* Mn₂InGa in P4/mmm: PBEsol+DMFT largest lasting magnetic moment of any d shell in the paramagnetic regime 2.783 μB, instantaneous d-shell moment (maximum over sites) 3.123 μB
* CoBa₂I₆ in C2/m: PBEsol+DMFT largest lasting magnetic moment of any d shell in the paramagnetic regime 2.967 μB, instantaneous d-shell moment (maximum over sites) 2.977 μB
* L12 CrPd₃: PBEsol+DMFT (remark: not the ground state) largest lasting magnetic moment of any d shell in the paramagnetic regime 4.283 μB, instantaneous d-shell moment (maximum over sites) 4.379 μB
* Heusler ScCo₂Sn: PBEsol+DMFT largest lasting magnetic moment of any d shell in the paramagnetic regime 0.463 μB, instantaneous d-shell moment (maximum over sites) 1.420 μB, m*/m_band 1.981